DFT results

At the HSE06 level, MgBe$_{5}$S$_{2}$Te$_{4}$ (P3m1) (uniaxial strain ε = -3% along [0001]) shows a calculated band gap of 1.57 eV.
At the MN12-L level, SrCu (R-3m) (-3% uniaxial strain along [0001], other dimensions held) shows a calculated band gap of 0.00 eV.
According to WC, Al5P3As2 (R3m) (+2.4% biaxial strain in the (0001) plane, other dimensions held) has a calculated band gap of 1.37 eV.
According to HSE06, Ti$_{2}$Pt$_{2}$Ni$_{2}$InAl (P-4m2) (9 GPa) has a calculated band gap of 0.00 eV.
At the r2SCAN level, RhSn2 (I4/mcm) (+2% biaxial strain in the (001) plane, other dimensions held) shows a calculated band gap of 0.00 eV. Experimentally, unstrained RhSn2 (C16, I4/mcm) has a band gap of 0 eV (a metal, no gap).
According to HSE06, CaNiGeSi$_{2}$ (I4mm) has a calculated band gap of 0.00 eV.
At the HSE06 level, In$_{4}$P$_{3}$N (P-43m) (remark: doubtful) shows a calculated band gap of 0.36 eV.
At the PBE0 level, Ba4Zn2SbAsBi2 (Cm) (on the lattice of Sr4Zn2SbAsBi2) shows a calculated band gap of 1.04 eV.
At the AM05+SOC level, TiMo3 (P4/mmm) shows a calculated band gap of 0.00 eV.
According to HSE06, MoCo5 (Cmmm) (on the lattice of MoPd5) (remark: doubtful: the cell isn't fully relaxed) has a calculated band gap of 0.00 eV.
At the HSE06 level, CsScS$_{2}$ (P-3m1) shows a calculated band gap of 2.74 eV.
At the HSE06 level, CaY2Cu (P4/mmm) shows a calculated band gap of 0.00 eV.
At the HSE06 level, Sn$_{3}$N$_{4}$ (R-3m) shows a calculated band gap of 0.99 eV. In the lab, Sn3N4 (γ, spinel, Fd-3m) shows a band gap of 1.6 eV (direct, approximate).
According to HSE06, CaGa$_{2}$P$_{2}$O$_{7}$ (R32) has a calculated band gap of 5.10 eV.
According to HLE16, Mg$_{3}$ZnSe$_{4}$ (P-43m) has a calculated band gap of 3.47 eV.
At the r2SCAN-L level, BaAuGa$_{3}$ (I4mm) shows a calculated band gap of 0.00 eV.
At the GW (G0W0@r2SCAN) level, LaGeN$_{2}$F (Cmcm) (uniaxial strain ε = -0.8% along [100]) shows a calculated band gap of 2.87 eV.
At the HSE03 level, PdNi$_{2}$AgCu$_{2}$ (Cmmm) shows a calculated band gap of 0.00 eV.
According to HSE06, MoCu (P4/mmm) has a calculated band gap of 0.00 eV.
At the vdW-DF2 level, Mg$_{4}$ZnTe$_{5}$ (R3m) shows a calculated band gap of 1.20 eV.
At the r2SCAN+SOC level, CuAl7 (P4/mmm) (on the lattice of AgAl7) shows a calculated band gap of 0.00 eV.
According to SOGGA, InGa3P3Sb (R3m) has a calculated band gap of 0.00 eV.
According to LC-ωPBE, Sn$_{3}$GeSe$_{4}$ (Cm) (0.5 GPa) has a calculated band gap of 4.69 eV.
At the HSE06 level, VSe (P63/mmc) (+1% uniaxial strain along [0001]) (remark: not the ground state) shows a calculated band gap of 1.40 eV.
According to r2SCAN, RaO (P6$_{3}$/mmc) has a calculated band gap of 2.61 eV.
According to HLE17, In$_{5}$N$_{2}$As$_{2}$Sb (R3m) has a calculated band gap of 0.00 eV.
According to vdW-DF3-opt1, LaRhGe (P4/nmm) has a calculated band gap of 0.00 eV.
At the HSE06 level, PtPd$_{2}$Al (P4/mmm) shows a calculated band gap of 0.00 eV.
At the HSE06 level, Zr$_{3}$AgAu$_{5}$Al$_{3}$ (Imm2) shows a calculated band gap of 0.00 eV.
According to HSE06, Cs$_{2}$TiBr$_{4}$Cl$_{2}$ (I4/mmm) has a calculated band gap of 2.61 eV.
At the DD-RSH-CAM level, AlN (R3m) (remark: doubtful: the k-mesh, or the interpolation on it, may be too coarse) shows a calculated band gap of 6.27 eV. In experiments on AlN (hexagonal, P63mc), the band gap is 5.9 eV (293 K).
According to HSE06, NbSe (P6$_{3}$/mmc) (lattice fixed to that of NbS) has a calculated band gap of 0.00 eV.